Computed values

With ωB97M-V/SMD//B3LYP-D4 with no outer waters, we obtain for the [Ce(C$_2$HO$_4$)(H$_2$O)$_7$]2+ cation in aqueous media (capped square antiprismatic, doublet, ligand bound by 2 carboxyl O, protonated at carboxyl O; ligand, in any protonation state: oxalate) a smallest Wiberg index between cerium and a coordinated carboxyl oxygen of 0.24, a maximum Ce–O(carboxyl) Wiberg bond index (WBI) of 0.38, a lowest Ce–OH2 Wiberg bond index of 0.28 and a maximum Ce–OH₂ Wiberg bond index of 0.30.
Calculations on [Ce(C$_2$O$_4$)$_2$(H$_2$O)$_4$]- in aqueous media (dodecahedral, doublet, ligand bound by 4 carboxyl O; ligand, in any protonation state: oxalate) with ωB97M-V/SMD//B3LYP-D4 with no outer waters yield a smallest Wiberg index between cerium and a coordinated carboxyl oxygen of 0.39, a maximum Ce–O(carboxyl) Wiberg bond index (WBI) of 0.43, a lowest Ce–OH2 Wiberg bond index of 0.25 and a maximum Ce–OH₂ Wiberg bond index of 0.26.